Computed values

When a (110) film of NbPt4Pd2 (about 11 Å thick (on the ordered crystal's own axes), with Zn for the outermost Pd) is calculated with r2SCAN, the E_vac − EF is 5.0 eV.
We ran HSE12 on a (112̄0) slab of Co₂Ni₇ in P3̄1m (4.2 Å thick layer) (remark: doubtful: the run may have ended in a false, metastable or unconverged electronic or spin state) and found that its E_vac − EF is 4.0 eV.
When the (110) surface of Co2PtNi2Al5 in P4/mmm (6.0 Å film) is calculated with PBEsol, the E_vac − EF is 4.9 eV.
We ran PBEsol on a (010) slab of Ba₄Sr₂Ca₃ in C2/m (4.7 Å thick layer) and found that its E_vac − EF is 2.4 eV.
When a (0001) surface slab of Au₃Sb₂ (~8 Å thick, outermost Au replaced by Cu) is calculated with r2SCAN, the E_vac − EF is 3.9 eV.
When a (101̄0) slab of Ta₃V₃Rh₂ in R32 (6.0 Å thick layer) is calculated with PBEsol, the E_vac − EF is 4.2 eV.
We ran r2SCAN on an atomically thin sheet of Ti₂CF₂ MXene (1-layer slab) and found that its E_vac − EF is 4.6 eV.
We ran r2SCAN on the (0001) surface of Ti6Ta2Mo in P-3 (5.6 Å film) and found that its E_vac − EF is 3.3 eV.
When a (110) slab of WPd₄Au in Pmmm (4.5 Å thick layer) is calculated with r2SCAN+D3(BJ)-ATM+SOC, the E_vac − EF is 5.0 eV.
When the (100) surface of ScZrSi in P4/nmm (4.0 Å film) is calculated with SOGGA, the E_vac − EF is 3.1 eV.
When a (100) slab of ZrCoCu₂ in I4/mmm (3.6 Å thick layer) is calculated with PBEsol, the E_vac − EF is 3.7 eV.
When a (101̄1) slab of Au₄InGa₂ in R3̄m (10.9 Å thick layer) is calculated with LDA, the E_vac − EF is 4.7 eV.
We ran SOGGA on the (11-20) surface of CoNiCu3 in R3m (7.4 Å film) and found that its E_vac − EF is 4.4 eV.
When the (001) surface of U2RuC2 in I4/mmm (6.2 Å film) is calculated with PBEsol, the E_vac − EF is 3.2 eV.
When a (110) slab of Pt₄Ni in I4/m (4.3 Å thick layer) is calculated with LDA (remark: doubtful), the E_vac − EF is 5.8 eV.
We ran r2SCAN+rVV10 on a (110) slab of ZrCuGa in F4̄3m (8.4 Å thick layer) and found that its E_vac − EF is 4.0 eV.
When the (101) surface of HfTi2Si2 in P4/mbm (7.5 Å film) is calculated with r2SCAN, the E_vac − EF is 3.8 eV.
When a (112̄0) surface slab of CuCoS₂ (about 12 Å thick, orientation given in the ordered crystal's axes, with nickel in place of the outermost cobalt) is calculated with r2SCAN, the E_vac − EF is 5.4 eV.
When a (110) slab of V₂Sn in I4/mmm (9.1 Å thick layer) is calculated with HSE06, the E_vac − EF is 4.4 eV.
We ran PBEsol on a (0001) slab of MnAu₃ in P6₃/mmc (11.7 Å thick layer) (remark: not the ground state) and found that its E_vac − EF is 4.9 eV.
When a (101) surface slab of Ta₄GeSi (~8 Å thick, outermost Ge replaced by Pd) is calculated with PBEsol, the E_vac − EF is 4.4 eV.
When a (100) slab of V₈Ni in I4/mmm (4.3 Å thick layer) is calculated with PBEsol (remark: doubtful: the cells may be in different spin or electronic states, so their differences needn't come from the stated change), the E_vac − EF is 3.8 eV.
As measured, Nb (bcc, Im-3m) has a work function of 4.3 eV. We ran r2SCAN on the (10-10) surface of Nb in P63/mmc (9.4 Å film) and found that its E_vac − EF is 4.0 eV.
When the (001) surface of YIr4Ge6 in I-42m (8.9 Å film) is calculated with PBEsol, the E_vac − EF is 4.8 eV.
We ran r2SCAN on a (110) slab of PdNi₃ in P4/mmm (5.5 Å thick layer) and found that its E_vac − EF is 4.9 eV.
When a (112̄0) slab of Zr₂Ga in P6₃/mmc (9.6 Å thick layer) is calculated with GAM, the E_vac − EF is 3.8 eV.
We ran HSE06 on a (110) slab of Sc₂Au₃Ag in P4mm (7.4 Å thick layer) and found that its E_vac − EF is 4.1 eV.
When a (101̄0) slab of Zr₂Si in P6̄2m (19.0 Å thick layer) is calculated with r2SCAN+SOC, the E_vac − EF is 3.6 eV.
We ran PBEsol on a (112̄0) slab of Sc₄IrCu₂In in R3̄m (4.6 Å thick layer) and found that its E_vac − EF is 3.4 eV.
When a (101) film of LaY2Sc2 (about 12 Å thick (on the ordered crystal's own axes), with Zr for the outermost Sc) is calculated with HSE06, the E_vac − EF is 3.0 eV.
We ran HISS on a (112̄0) slab of NiCuAl₃ in R3m (6.9 Å thick layer) and found that its E_vac − EF is 4.3 eV.
When a (101) slab of CrPt₅ in P4/mmm (10.6 Å thick layer) is calculated with HSE06, the E_vac − EF is 5.0 eV.